Simulation summary

According to GGA-PBEsol, the asymmetric Σ9 (5 5 11)/(1 1 13) grain boundary with tilt axis [1-10] in face-centered cubic aluminum (remark: not checked against measurements; may depend on the cell's size) has a work of separation of the interface of 1.86 J/m2.
At the RPBE level, the Σ79 (11 1 6)[11-2] symmetric tilt grain boundary in bcc Mo (remark: not checked against measurements) shows a work of separation of the interface of 3.77 J/m2.
At the GGA-PBEsol level, the [1-10] symmetric tilt grain boundary with (116) boundary plane in C11b MoSi₂ (remark: not checked against measurements) shows a work of separation of the interface of 4.36 J/m2.
At the RPBE level, Ru (hcp) bicrystal with a (10-15) symmetric tilt boundary, rotation axis [1-210] (remark: not checked against measurements) shows a work of separation of the interface of 3.80 J/m2.
At the GGA-PBEsol level, the Σ41 (443)[1-10] symmetric tilt grain boundary in bcc W (remark: not checked against measurements) shows a work of separation of the interface of 5.24 J/m2.
At the GGA-PBEsol level, the (32-52) twin boundary in TaN of WC structure type (remark: not checked against measurements) shows a work of separation of the interface of 4.33 J/m2.
According to RPBE, the Σ51(117) symmetric tilt grain boundary with a [1-10] rotation axis in fcc Ir (remark: not checked against measurements) has a work of separation of the interface of 3.88 J/m2.
At the RPBE level, the fcc Rh(111) / 12.4 F atoms per nm² / fcc Rh(111) junction (listed from the bottom up, close-packed rows parallel, the two leads twinned) (remark: the same calculation in r2SCAN missed its lab check; an idealized interface) shows a work of separation at the weakest cut of 0.70 J/m2.